DFT results

According to r2SCAN, a Ga atom (bonded to 5 O; 3.21 Å from the defect) at an O vacancy (charge +2; the missing O was bonded to 3 Ga; nearest metals Ga at 1.8 Å, Ga at 2.0 Å, Ga at 2.3 Å, Ga at 2.5 Å and Ga at 3.2 Å) in amorphous In-Ga mixed oxide with a molar In-to-Ga ratio of 1:5 (remark: such values missed their lab check; a learned potential made the glass; includes a lasting rearrangement of the glass) has a quadrupole interaction constant C_Q of the ⁷¹Ga nucleus of 27.0 MHz and a quadrupolar asymmetry of 0.35.